Simulation summary

Within r²SCAN+rVV10, an Au2BaS4Sn(010) slab [C2221, No. 20] is found to have a surface energy of 0.48 J/m2.
Within r²SCAN, a LiO4RbZn3(40-3) slab [Cm, No. 8] (remark: may be polar) is found to have a surface energy of 0.64 J/m2.
Ni4O9V2 [P-3c1, No. 165] was studied in r²SCAN+U, where its density ρ equals 5.48 g cm⁻³ and its formation energy ΔE_cp relative to the most competing phases equals 70 meV per atom.
half-Heusler TiPtGe [F-43m] was studied in strained cells' levels (r²SCAN, without spin-orbit coupling), where its hole deformation potential Ξ_h equals 1.1 eV.
As2Rb2Sn [Ibam, No. 72] was studied in Boltzmann equation in r²SCAN, where its wave-like tunneling fraction of the lattice thermal conductivity at 300 K from the Boltzmann transport equation with r2SCAN equals 12.97 %, its max-to-min anisotropy ratio of the phonon thermal conductivity at 300 K from r²SCAN BTE calculations equals 2.55, its r2SCAN BTE phonon thermal conductivity κ_ph in the direction of poorest heat conduction at 300 K equals 0.49 W/m-K, its average relative linewidth ⟨Γ/ω⟩ at 300 K from the r2SCAN phonon Boltzmann equation equals 4.06 % and its orientationally averaged κ_lat at 300 K from r2SCAN equals 0.775 W/m-K.
The (101) surface of Sr3Sn5 [Cmcm] was studied in r²SCAN, where its electron work function equals 3.54 eV.
The (100) surface of BaMo3O10 [P21/c] was studied in r²SCAN+U, where its surface energy equals 0.22 J/m2.
a FeSbTi(111) slab [F-43m, No. 216] was studied in r²SCAN+rVV10, where its surface energy equals 1.88 J/m2.